{"formula": "FeCo4Ni3B4", "sg": "Amm2", "case": "Ru substituting for Co (next to 4 B, 2 Co and 9 Ni), 1 in 12", "xc": "BEEF-vdW", "average DOS within approximately ±0.4 eV of the Fermi level [states/eV per atom]": 0.912, "degree of spin polarisation around EF [%]": -37.27, "total spin moment ms of the cell [μ_B]": 17.84, "maximum spin magnetic moment on a single atom [μ_B]": 2.291}
{"formula": "La5Ga4Al", "sg": "P4/mmm, no. 123", "case": "neutral gallium-on-aluminum antisite defect (Ga_{Al}), 40-atom cell", "xc": "DFT-HSE06", "average DOS within approximately ±0.4 eV of the Fermi level [states/eV per atom]": 0.374}
{"formula": "RuFe2Ga", "sg": "F-43m, no. 216", "xc": "WC", "average DOS within approximately ±0.4 eV of the Fermi level [states/eV per atom]": 1.056, "degree of spin polarisation around EF [%]": -1.53, "maximum spin magnetic moment on a single atom [μ_B]": 2.603}
{"formula": "YbPt2B", "sg": "P6222, no. 180", "xc": "DFT-HSE06", "average DOS within approximately ±0.4 eV of the Fermi level [states/eV per atom]": 0.755}
{"formula": "Ta2W5MoN8", "sg": "P1, no. 1", "xc": "DFT (LDA)", "average DOS within approximately ±0.4 eV of the Fermi level [states/eV per atom]": 0.446}
{"formula": "Hf6C", "sg": "P-31m", "case": "neutral C vacancy, 28-atom cell", "xc": "DFT-PBEsol", "remark": "doubtful: the average over energy may be far from the value at the Fermi level itself, and can even change the other way", "average DOS within approximately ±0.4 eV of the Fermi level [states/eV per atom]": 0.808}
{"formula": "CdI2-type HfTe2", "case": "cadmium atom occupying a hafnium lattice site (Cd_{Hf}), 1 in 9", "xc": "HISS", "average DOS within approximately ±0.4 eV of the Fermi level [states/eV per atom]": 0.238}
{"formula": "Ti4MoCu3", "sg": "P4/mmm, no. 123", "case": "neutral vacancy on the molybdenum sublattice (V_{Mo}), 32-atom cell", "xc": "DFT-PBEsol", "average DOS within approximately ±0.4 eV of the Fermi level [states/eV per atom]": 1.139, "degree of spin polarisation around EF [%]": 2.70, "total spin moment ms of the cell [μ_B]": 6.079, "maximum spin magnetic moment on a single atom [μ_B]": 0.512}
{"formula": "Au14CuGe", "sg": "Amm2", "xc": "MS-B86bl", "average DOS within approximately ±0.4 eV of the Fermi level [states/eV per atom]": 0.322}
{"formula": "YIrZn", "sg": "P31m, no. 157", "case": "copper atom occupying a zinc lattice site (Cu_{Zn}), 1 in 9", "xc": "DFT-PBEsol", "average DOS within approximately ±0.4 eV of the Fermi level [states/eV per atom]": 0.448}
{"formula": "YRh2GaSi", "sg": "P4/nmm, no. 129", "case": "neutral vacancy on the yttrium sublattice (V_{Y}), 30-atom cell", "xc": "DFT-HSE06", "average DOS within approximately ±0.4 eV of the Fermi level [states/eV per atom]": 0.382}
{"formula": "WN", "sg": "I41md, no. 109", "xc": "DFT-r2SCAN", "average DOS within approximately ±0.4 eV of the Fermi level [states/eV per atom]": 0.389}
{"formula": "FeIrRhPd", "sg": "P4mm", "xc": "SCAN", "average DOS within approximately ±0.4 eV of the Fermi level [states/eV per atom]": 0.944, "maximum spin magnetic moment on a single atom [μ_B]": 3.213}
{"formula": "CuCN2", "sg": "Cmcm, no. 63", "case": "atomically thin sheet, 1 layer", "xc": "rMS-RPBEl", "average DOS within approximately ±0.4 eV of the Fermi level [states/eV per atom]": 0.306}
{"formula": "GeSi2C2Sn", "sg": "P63mc, no. 186", "case": "antimony atom occupying a tin lattice site (Sb_{Sn}), 1 in 8", "xc": "r²SCAN+SOC", "average DOS within approximately ±0.4 eV of the Fermi level [states/eV per atom]": 0.161}
{"formula": "AgCuTl2Cl6", "sg": "I4/mmm", "case": "neutral Tl-on-Cl antisite (site 1 of 2), 30-atom cell", "xc": "DFT-HSE06", "average DOS within approximately ±0.4 eV of the Fermi level [states/eV per atom]": 0.229}
{"formula": "MnFe2Si", "sg": "Fm-3m, no. 225", "case": "zinc atom occupying a manganese lattice site (Zn_{Mn}), 1 in 8", "xc": "DFT-r2SCAN", "remark": "doubtful", "average DOS within approximately ±0.4 eV of the Fermi level [states/eV per atom]": 0.551, "degree of spin polarisation around EF [%]": 69.57, "total spin moment ms of the cell [μ_B]": 19.01, "maximum spin magnetic moment on a single atom [μ_B]": 2.947}
{"formula": "WAlN2", "sg": "P3m1, no. 156", "case": "neutral tungsten-on-aluminum antisite defect (W_{Al}) (site 1 of 2), 32-atom cell", "xc": "optB86b-vdW", "average DOS within approximately ±0.4 eV of the Fermi level [states/eV per atom]": 0.246}
{"formula": "V11Ir", "sg": "C2/m, no. 12", "xc": "optB88-vdW", "average DOS within approximately ±0.4 eV of the Fermi level [states/eV per atom]": 1.266}
{"formula": "SrCa5Ni3Si9", "sg": "Amm2", "xc": "DFT-r2SCAN", "average DOS within approximately ±0.4 eV of the Fermi level [states/eV per atom]": 0.319, "mixing enthalpy with respect to P-62m Ca2NiSi3 and P-62m Sr2NiSi3 [meV/atom]": 14.13}
{"formula": "Ta2NbIn2S6", "sg": "C2, no. 5", "case": "neutral interstitial sulfur (S_{i}), 33-atom cell", "xc": "vdW-DF2", "average DOS within approximately ±0.4 eV of the Fermi level [states/eV per atom]": 0.295}
{"formula": "Hf2ZrSnSe8", "sg": "P2/m, no. 10", "case": "neutral tin-on-hafnium antisite defect (Sn_{Hf}) (site 2 of 2), 24-atom cell", "xc": "HISS", "average DOS within approximately ±0.4 eV of the Fermi level [states/eV per atom]": 0.091}
{"formula": "Ir2AuSi2", "sg": "I4/mmm, no. 139", "case": "antimony atom occupying a silicon lattice site (Sb_{Si}), 1 in 18", "xc": "DFT (LDA)", "average DOS within approximately ±0.4 eV of the Fermi level [states/eV per atom]": 0.203}
{"formula": "Ir3PtGe4", "sg": "Pm", "case": "Ru substituting for Ir (site 1 of 3), 1 in 12", "xc": "GAM", "average DOS within approximately ±0.4 eV of the Fermi level [states/eV per atom]": 0.347}